We ran r²SCAN+rVV10 on a loss peak (mostly the symmetric C-H stretch of CH3 bonded to O) in the infrared difference spectrum (after less before, reacting groups only, field normal to the surface, 20 cm-1 line width) of the step O-H* + O-Hf(OMe)3* → (O)2Hf(OMe)2* + MeOH (earlier: Hf(OMe)4 monomer binds at O-H and loses OMe as MeOH) on a-SiO2 surface at a coverage of 4.1 OH/nm² (cell covering 1.5 square nanometres) (remark: such values missed their lab check in r2SCAN+rVV10; one small patch, and a learned potential made the glass; the product may have lower forms) and found that its harmonic wavenumber is 2980 cm-1.